First-principles data

When zirconium chromium nitride (Zr2CrN) (space group P63/mmc) is calculated with MACE-MPA-0 (machine-learned potential), the lowest zone-center optical phonon frequency (negative if imaginary) is 40.47 cm^-1. When a freestanding sheet of ScSbSe2Te is calculated with LDA, the lowest zone-center optical phonon frequency (negative if imaginary) is 53.04 cm^-1.